{"formula": "WF_ads → W_ads + F_ads on tetragonal-phase WSi2(112), Si-terminated", "xc": "RPBE//rev-vdW-DF2", "activation energy from the adsorbed reactant [eV]": 1.16}
{"formula": "amorphous mixed oxide of indium, gallium and zinc in the atomic proportions 2:1:3", "case": "H atom (of a hydroxyl; nearest O at 0.972 and 2.32 Å; its O has Zn at 2.01 Å (which has 4 O), Zn at 2.12 Å (4 O), In at 2.34 Å (5 O)) at interstitial H (charge -1; as a hydroxyl; nearest metals Zn at 2.4 Å, Zn at 2.6 Å, In at 2.7 Å, In at 2.7 Å and Zn at 2.8 Å)", "xc": "LAK on r2SCAN geometries", "remark": "such values missed their lab check, which had only other elements; a learned potential made the glass; it may ionize in a larger cell; metals trap two of the electrons, and in HSE06 such forms are almost never as stable as charge +1; includes a lasting rearrangement of the glass", "²H quadrupole coupling C_Q (eQV_zz/h) [MHz]": 0.283, "electric-field-gradient (EFG) asymmetry η": 0.04}